Calculated properties

amorphous Al2O3 surface bearing 7.2 OH groups per nm², MoO2Br2 adsorbed on a full inhibitor layer of acetic acid (bound by AcOH + OH* → C2H3O2* + H2O; 5.4 per nm²), slab cell with a surface area of 1.11 nm²
functional: transition-state theory on optB88-vdW//r2SCAN+rVV10
remark: not checked against measurements; one patch of a glass that a learned potential made; the reference layer relaxed to a lower form; the slab has a lower form; with estimated vibrations
activation energy for molecular desorption from the Arrhenius equation at 400 °C: 0.90 eV
log10 of the rate coefficient for molecular desorption in s⁻¹ at 250 °C: 8.9
log10 of the rate coefficient for molecular desorption in s⁻¹ at 400 °C: 10.9
log10 of the rate coefficient for molecular desorption in s⁻¹ at 550 °C: 12.1

methylated amorphous SiO2 (a model of SiOCH), with 2.8 Si-CH3 and 1.4 OH per nm², bis(cyclopentadienyl)dimethylhafnium adsorbed, 1.45 nm² cell
functional: transition-state theory on rev-vdW-DF2//r2SCAN+rVV10
remark: not checked against measurements; one patch of a glass that a learned potential made; the slab may have a lower form
activation energy for molecular desorption from the Arrhenius equation at 250 °C: 0.55 eV
log10 of the rate coefficient for molecular desorption in s⁻¹ at 150 °C: 11.3
log10 of the rate coefficient for molecular desorption in s⁻¹ at 250 °C: 12.6

bare W(110) surface, HfCl4 adsorbed on a full inhibitor layer of trichloro(propyl)silane (bound by Si(nPr)Cl3 → SiC3H7* + 3 Cl*; 1.3 per nm²), less one molecule per cell,, slab cell with a surface area of 1.48 nm²
functional: transition-state theory on optB88-vdW//r2SCAN+rVV10
remark: not checked against measurements; with estimated vibrations
activation energy for molecular desorption from the Arrhenius equation at 250 °C: 2.69 eV
log10 of the rate coefficient for molecular desorption in s⁻¹ at 150 °C: -13.7
log10 of the rate coefficient for molecular desorption in s⁻¹ at 250 °C: -7.6
log10 of the rate coefficient for molecular desorption in s⁻¹ at 350 °C: -3.4

amorphous Si3N4 with 4.3 NH2 and 4.3 NH per nm², HfI4 adsorbed on a full inhibitor layer of acetylacetone (enol) (bound by Hacac + NH2* → C5H7O2* + NH3; 3.4 per nm²), less one molecule per cell,, 1.16 nm² cell
functional: transition-state theory on optB88-vdW//r2SCAN+rVV10
remark: not checked against measurements; one patch of a glass that a learned potential made; the slab has a lower form; with estimated vibrations
activation energy for molecular desorption from the Arrhenius equation at 250 °C: 1.62 eV
log10 of the rate coefficient for molecular desorption in s⁻¹ at 150 °C: -1.1
log10 of the rate coefficient for molecular desorption in s⁻¹ at 250 °C: 2.6
log10 of the rate coefficient for molecular desorption in s⁻¹ at 350 °C: 5.1

bare Ru(0001) surface, trimethylaluminium adsorbed on a full inhibitor layer of acetic acid (bound by AcOH → C2H3O2* + ½ H2; 7.6 per nm²), less one molecule per cell,, slab cell with a surface area of 1.57 nm²
functional: transition-state theory on rev-vdW-DF2//r2SCAN+rVV10
remark: not checked against measurements; the inhibitors move aside, over an unknown barrier; with estimated vibrations
activation energy for molecular desorption from the Arrhenius equation at 250 °C: 0.57 eV
log10 of the rate coefficient for molecular desorption in s⁻¹ at 150 °C: 11.7
log10 of the rate coefficient for molecular desorption in s⁻¹ at 250 °C: 13.0

bare Mo(110) surface, MoO2Cl2 adsorbed on a full inhibitor layer of pivalic acid (bound by tBuCOOH → C5H9O* + O* + ½ H2; 2.6 per nm²), less one molecule per cell,, slab cell with a surface area of 1.54 nm²
functional: transition-state theory on optB88-vdW//r2SCAN+rVV10
remark: not checked against measurements; with estimated vibrations
activation energy for molecular desorption from the Arrhenius equation at 400 °C: 3.71 eV
log10 of the rate coefficient for molecular desorption in s⁻¹ at 250 °C: -17.6
log10 of the rate coefficient for molecular desorption in s⁻¹ at 400 °C: -9.6
log10 of the rate coefficient for molecular desorption in s⁻¹ at 550 °C: -4.6

bare TiSi2(001) in the C54 phase, tetrakis(dimethylamido)hafnium adsorbed on a full inhibitor layer of (dimethylamino)trimethylsilane (bound by SiMe3(NMe2) → SiC3H9* + C2H6N*; 1.3 per nm²), less one molecule per cell,, slab cell with a surface area of 1.57 nm²
functional: transition-state theory on optB88-vdW//r2SCAN+rVV10
remark: not checked against measurements; the inhibitors move aside, over an unknown barrier; the slab has a lower form; with estimated vibrations
activation energy for molecular desorption from the Arrhenius equation at 250 °C: 2.75 eV
log10 of the rate coefficient for molecular desorption in s⁻¹ at 150 °C: -8.7
log10 of the rate coefficient for molecular desorption in s⁻¹ at 250 °C: -2.5
log10 of the rate coefficient for molecular desorption in s⁻¹ at 350 °C: 1.8

amorphous HfO2 surface bearing 6.7 OH groups per nm², dichlorobis(cyclopentadienyl)hafnium adsorbed on a full inhibitor layer of aniline (bound by aniline + OH* → C6H6N* + H2O; 4.2 per nm²), less one molecule per cell,, slab cell with a surface area of 1.19 nm²
functional: transition-state theory on HSE06-D3(BJ)//r2SCAN+rVV10
remark: not checked against measurements; one patch of a glass that a learned potential made; with estimated vibrations
activation energy for molecular desorption from the Arrhenius equation at 250 °C: 0.92 eV
log10 of the rate coefficient for molecular desorption in s⁻¹ at 150 °C: 6.6
log10 of the rate coefficient for molecular desorption in s⁻¹ at 250 °C: 8.8
log10 of the rate coefficient for molecular desorption in s⁻¹ at 350 °C: 10.2

clean (100)-oriented TiN surface, MoCl5 adsorbed on a full inhibitor layer of acetylacetone (enol) (bound by Hacac → C5H7O2* + ½ H2; 3.4 per nm²), less one molecule per cell,, slab cell with a surface area of 1.78 nm²
functional: transition-state theory on rev-vdW-DF2//r2SCAN+rVV10
remark: not checked against measurements; with estimated vibrations
activation energy for molecular desorption from the Arrhenius equation at 400 °C: 2.46 eV
log10 of the rate coefficient for molecular desorption in s⁻¹ at 250 °C: -4.4
log10 of the rate coefficient for molecular desorption in s⁻¹ at 400 °C: 0.9
log10 of the rate coefficient for molecular desorption in s⁻¹ at 550 °C: 4.2

AlN(0001), with NH2 on three in four of the top Al atoms and NH3 on the rest, butanethiol adsorbed, 1.00 nm² cell
functional: transition-state theory on optB88-vdW//r2SCAN+rVV10
remark: not checked against measurements; the polar slab has an unscreened field
activation energy for molecular desorption from the Arrhenius equation at 250 °C: 0.55 eV
log10 of the rate coefficient for molecular desorption in s⁻¹ at 150 °C: 10.5
log10 of the rate coefficient for molecular desorption in s⁻¹ at 250 °C: 11.8
log10 of the rate coefficient for molecular desorption in s⁻¹ at 350 °C: 12.6
log10 of the rate coefficient for molecular desorption in s⁻¹ at 450 °C: 13.2

bare Cu(111) surface, tetrakis(dimethylamido)hafnium adsorbed on a full inhibitor layer of 1,2,4-triazole (bound by triazole → C2H2N3* + ½ H2; 5.4 per nm²), slab cell with a surface area of 1.48 nm²
functional: transition-state theory on rev-vdW-DF2//r2SCAN+rVV10
remark: not checked against measurements; with estimated vibrations
activation energy for molecular desorption from the Arrhenius equation at 250 °C: 1.67 eV
log10 of the rate coefficient for molecular desorption in s⁻¹ at 150 °C: 2.4
log10 of the rate coefficient for molecular desorption in s⁻¹ at 250 °C: 6.2
log10 of the rate coefficient for molecular desorption in s⁻¹ at 350 °C: 8.8